Calculated properties

According to HSE06 (as a correction to r2SCAN forces), Ge has a unit-cell parameter a of 5.675 angstrom. In the lab, it shows a = 5.66 Å (298 K). At the DFT-r2SCAN level, Zn-substituted wurtzite Al0.75Sc0.25N, 6.25% on cation sites, with 2.08% of N sites vacant to compensate (zero stress, one Al33Sc12Zn3N47 special quasirandom structure (SQS)) (remark: not checked against measurements) shows an a lattice parameter of 3.239 angstrom and a cell length c of 5.046 angstrom. At the DFT-PBEsol level, wurtzite GaN with Nd on 8.33% of the cation sites (stress-free, one quasi-random Ga44Nd4N48 cell) (remark: not checked against measurements) shows an a lattice parameter of 3.247 angstrom and a cell length c of 5.241 angstrom. At the DFT-PBEsol level, AlMgSi (Pnma) shows a unit-cell parameter a of 6.5401 angstrom, a b of 4.0167 angstrom and a cell length c of 8.0071 angstrom. At the r2SCAN+rVV10 level, HfO2:Ce (Pca2₁, Ce on 6.25% of cation sites) ((001)-oriented film at 0% biaxial strain, single Hf30Ce2O64 special quasirandom structure) (remark: not checked against measurements) shows an a lattice parameter of 5.252 angstrom, a lattice parameter b of 5.046 angstrom and a cell length c of 5.073 angstrom. At the DFT-r2SCAN level, MoSi2 (I4/mmm) shows a unit-cell parameter a of 3.202 angstrom and a cell length c of 7.819 angstrom. Experimentally, it has a = 3.203, c = 7.877 Å (tetragonal). At the DFT (LDA) level, wz-AlN:Mg,Ti with 16.7% Mg and 16.7% Ti as percentages of all cation sites (zero stress, one Al32Mg8Ti8N48 special quasirandom structure (SQS)) (remark: not checked against measurements) shows an a lattice parameter of 3.168 angstrom and a cell length c of 4.959 angstrom. According to DFT-HSE06, polar Pca2₁ orthorhombic HfO2 (at zero stress) has an a lattice parameter of 5.245 angstrom, a lattice parameter b of 5.034 angstrom and a cell length c of 5.061 angstrom. At the DFT-PBEsol level, polar orthorhombic (space group No. 29) ZrO2 with La on 6.25% of cation sites, compensating V_O on 1.56% and uncompensated V_O on 1.56% of O sites (zero stress, one Zr30La2O62 special quasirandom structure (SQS)) (remark: not checked against measurements) shows an a lattice parameter of 5.277 angstrom, a lattice parameter b of 5.069 angstrom and a cell length c of 5.111 angstrom. At the DFT (LDA) level, wz-ZnO ((0001) film, -3% epitaxial strain) (remark: not checked against measurements) shows an a lattice parameter of 3.092 angstrom and a cell length c of 5.309 angstrom. At the r2SCAN+rVV10 level, Ca-doped zincblende AlN (18.8% cation substitution) with charge-compensating vacancies on 6.25% of the N sites (zero stress, one Al39Ca9N45 special quasirandom structure (SQS)) (remark: not checked against measurements) shows an a lattice parameter of 4.531 angstrom. At the r2SCAN+rVV10 level, wz-AlN:Mg,Hf with 8.33% Mg and 8.33% Hf as percentages of all cation sites ((0001)-oriented film at +3% biaxial strain, single Al40Mg4Hf4N48 special quasirandom structure) (remark: not checked against measurements) shows an a lattice parameter of 3.266 angstrom and a cell length c of 4.869 angstrom. At the DFT-HSE06 level, wurtzite AlN with Sr on 12.5% of the cation sites and Si on 12.5% of the cation sites (stress-free, one quasi-random Al36Sr6Si6N48 cell) (remark: not checked against measurements) shows an a lattice parameter of 3.188 angstrom and a cell length c of 5.105 angstrom. According to DFT (LDA), wz-Al0.67Sc0.33N:Ca,Ti with 2.08% Ca and 2.08% Ti as percentages of all cation sites (zero stress, one Al30Sc16TiCaN48 special quasirandom structure (SQS)) (remark: not checked against measurements) has an a lattice parameter of 3.268 angstrom and a cell length c of 4.907 angstrom. At the DFT-r2SCAN level, bixbyite In2O3 (Ia-3) shows a unit-cell parameter a of 10.176 angstrom. In the lab, it shows a = 10.14 Å (cubic). According to DFT-PBEsol, TaN (P-6m2) (WC-type structure, under a constant hydrostatic tension of 2 GPa) has a unit-cell parameter a of 2.931 angstrom and a cell length c of 2.877 angstrom.